DFT results

Ti2W in Cmcm was studied in HSEsol+SOC, where its theoretical band gap equals 0.00 eV.

AgCuGa2Se4 in I-42m (in the AgCuAl2Se4 lattice) was studied in GW (G0W0@HSE06), where its theoretical band gap equals 0.97 eV.

W2Sn2Te5Se3 in Pm was studied in hybrid DFT (HSE06), where its theoretical band gap equals 0.00 eV.

RbO2Cl in Cmcm was studied in r2SCANh, where its theoretical band gap equals 3.85 eV.

Within DD-r2SCANH+SOC, Rb2ZrCl2I4 in C2/m ((001) biaxial strain, ε∥ = +1.5%, ε⊥ = 0) is found to have a theoretical band gap of 4.11 eV.

1T-platinum disulfide in P-3m1 was studied in DFT (LDA), where its theoretical band gap equals 0.48 eV. As measured, PtS2 (P-3m1) has a band gap of 0.95 eV (layer-type structure).

SrSiF6 (strontium hexafluorosilicate) in Fm-3m was studied in DSH+SOC, where its theoretical band gap equals 14.39 eV.

Within HSE12s, half-Heusler ZrIrAs is found to have a theoretical band gap of 1.22 eV.